First-principles data

reactant complex (RC) of HfI4(g) + SiH(OSiH3)3(g) → Hf(Si(OSiH3)3)I3(g) + HI(g), singlet; second reactant: a molecular model of a hydride; surface modeled: silica; ωB97M-V//ωB97X-D3(BJ) (remark: not checked against measurements); enthalpy at 298 K with respect to the infinitely separated reactants: -42.5 kJ mol⁻¹